Calculations on interstitial F at the coincidence interface of C54 TiSi2(001) with N-terminated wurtzite AlN(000-1) (one solute per 0.79 nm² of interface, 4:9 surface-cell match, rotation angle 0.1°, AlN under 2.5% and 1.9% in-plane strain, a shortest, c longest) with PBEsol (remark: not checked against measurements; an idealized interface, with no sites tried inside the AlN) yield a segregation energy from an interstitial site in bulk TiSi2 (negative if bound) (most stable site) of -3.34 eV.